Q: What does LAK on r2SCAN geometries give for a Zn atom (bonded to 3 O; to 4 O without the defect; 2.29 Å from the defect) at an O vacancy (charge 0; the missing O was bonded to 1 In and 3 Zn; nearest metals Zn at 1.8 Å, In at 1.9 Å, Zn at 2.3 Å and Zn at 2.7 Å) in low-density amorphous structure of InGaZnO4 at 5.24 grams per cubic centimetre (remark: such values missed their lab check; a learned potential made the glass)?
A: The quadrupole coupling C_Q of ⁶⁷Zn is 49.9 MHz.

Task: estimate the scalar-relativistic r2SCAN result for an isolated neutral N–Ca atom pair (lowest electronic state found, the interaction energy over the bare nuclei's repulsion) (remark: not checked against measurements).
Answer: screening function (0.1 Å apart) 0.513, screening function (0.125 Å apart) 0.450, screening function (0.15 Å apart) 0.399, screening function (0.2 Å apart) 0.315, screening function (0.25 Å apart) 0.248 and screening function (0.3 Å apart) 0.197

Q: What does rev-vdW-DF2 give for Ta5P3 (Pnma)?
A: The shortest P-P distance is 3.290 Å, the shortest P-Ta distance is 2.430 Å and the shortest Ta-Ta distance is 2.824 Å.

Task: estimate the ωB97M-V//ωB97X-D3(BJ) result for gaseous RuH(PF3)3 (name: hydridotris(trifluorophosphine)ruthenium) (remark: not checked against measurements).
Answer: vertical ionization energy 8.17 eV, adiabatic ionization energy 7.21 eV, vertical electron affinity 2.12 eV, adiabatic electron affinity 2.86 eV and anion vertical detachment energy 3.72 eV

Q: What does optB88-vdW//rev-vdW-DF2 give for the reaction Ti(N(CH3)2)2(NH2)* → Ti(N(CH3)2)2(NH)* + H* on N/Ti-terminated TiN(100) (remark: the same calculation in rev-vdW-DF2 missed its lab check)?
A: The activation barrier from the adsorbed reactant is 0.97 eV.

Task: estimate the hybrid DFT (HSE06) result for interstitial H near the interface of amorphous HfO2 on amorphous InGa3Zn2O8 (6.3 Å into the amorphous InGa3Zn2O8 from interface 1, bonded to 1 O at charge +1, bonded to 1 Ga + 1 Zn at charge -1) (remark: one site in one model; one charge is only metastable; the glass itself may hold the carrier; includes a wider rearrangement of the stack; not converged with the cell's size; this method missed its lab check).
Answer: transition level above valence band of amorphous InGa3Zn2O8 (+1/-1) 3.76 eV, transition level below conduction band of amorphous InGa3Zn2O8 (+1/-1) -0.90 eV, transition level above valence band of amorphous HfO2 (+1/-1) 3.38 eV and transition level below conduction band of amorphous HfO2 (+1/-1) 2.17 eV

Q: What does scalar-relativistic r2SCAN give for an isolated neutral Rb–Au atom pair (lowest electronic state found, relative to the separate atoms) (remark: not checked against measurements)?
A: The interaction energy (0.8 Å apart) is 646.8 eV, the interaction energy (0.9 Å apart) is 396.2 eV, the interaction energy (1 Å apart) is 245.9 eV, the interaction energy (1.1 Å apart) is 155.3 eV, the interaction energy (1.2 Å apart) is 99.63 eV and the interaction energy (1.3 Å apart) is 64.54 eV.

Task: estimate the r2SCAN-D4/SMD//B3LYP-D4 with no outer waters result for the aqueous equilibrium [Cd(H2O)7]²⁺ + C2H4NO2⁻ ⇌ [Cd(C2H4NO2)(H2O)4]⁺ + 3 H2O (ligand, in any protonation state: glycinate) (remark: the same calculation in ωB97M-V/SMD missed its lab check; the method's mean absolute error on like measurements is 8.8 log units).
Answer: log10 of the binding constant at 25 °C 12.3

Task: estimate the r2SCAN-D4//PBE0-D3(BJ) result for the gas-phase reaction V(NMe2)4 → VH(NMe2)3 + MeN=CH2 (remark: not checked against measurements).
Answer: reaction enthalpy at 298 K 201.1 kJ/mol

Task: estimate the PBEsol on r2SCAN geometries result for the point defect Al_Ni in NiSi (Pnma, no. 62) (remark: not checked against measurements).
Answer: solution energy (against bulk Al and bulk Ni) 2.28 eV

Task: estimate the LAK on r2SCAN geometries result for an O atom (bonded to 2 In and 1 Ga; 3.55 Å from the defect) at an O vacancy holding one H (charge -1; as H on metal; the missing O was bonded to 2 In and 2 Zn; nearest metals Ga at 1.6 Å, In at 1.6 Å, Zn at 2.1 Å, Ga at 3.2 Å and Zn at 3.4 Å) in amorphous In-Ga-Zn oxide (In:Ga:Zn = 3:1:1) (remark: such values missed their lab check; a learned potential made the glass; it may ionize in a larger cell; metals trap two of the electrons, and in HSE06 such forms are almost never as stable as charge +1).
Answer: quadrupole coupling C_Q of ¹⁷O 4.98 MHz

Task: estimate the r2SCAN + SOC result for Pt3Ge2 (Cmcm, no. 63) (r2SCAN structure, axes a < c < b).
Answer: mean Fermi velocity 6.75 ×10⁵ m/s